Calculated properties

hexagonal lead sulfide [P63/mmc], (11-20)-oriented surface, film thickness 4.1 Å / HSE06 / ionization energy: 5.2 eV; vs experiment: PbS (Fm-3m): ionisation energy 5 eV (photoemission threshold)